First-principles data

crystal & symmetry & system & functional & remark & result \\
\hline
tetragonal Zr$_{3}$Mn$_{2}$Zn & P4/mmm, No. 123 & (101) facet, d$_{slab}$ = 9.1 Å & PBEsol+DMFT & - & largest long-lived d-shell local moment in the paramagnetic state 3.714 μ_B; largest instantaneous d-shell magnetic moment 3.814 μ_B \\
Mg3ScNi4 & P4/mmm & (110) surface, 10.9 Å film & r2SCAN meta-GGA & - & density of states within about 0.2 eV of the Fermi energy 0.477 states/eV per atom \\
Pb3SnS4 & R-3m & - & r2SCAN meta-GGA & - & a-axis length 4.196 Å; length of lattice vector c 41.13 Å \\
hexagonal LaV$_{6}$Sn$_{6}$ & P6/mmm, No. 191 & - & SevenNet-l3i5 (machine-learned potential) & without LO-TO splitting & maximum zone-center phonon frequency (no LO-TO splitting) 228 1/cm \\
triclinic Ba$_{5}$Mg$_{4}$In$_{4}$ & P-1, No. 2 & neutral v$_\text{Ba}$ (4-fold site), 26 atoms per supercell & r2SCAN meta-GGA & - & density of states within about 0.4 eV of the Fermi energy 0.750 states/eV per atom \\
AgBSe2 & I-42d & (110) surface, 4.0 Å film & r2SCAN meta-GGA & - & surface energy γ 0.16 J/m2 \\
orthorhombic PdAg$_{3}$ & Pmmn, No. 59 & neutral Ag$_\text{Pd}$, Pd-rich case, periodic cell with 32 atoms & r2SCAN meta-GGA & - & E$_{form}$ 0.35 eV \\
ScAsTe & - & (010) film, around 8 Å in thickness, indices relative to the ordered structure's axes, outermost As exchanged for P & HSEsol & - & E$_{vac}$ − E$_{VBM}$ 4.67 eV \\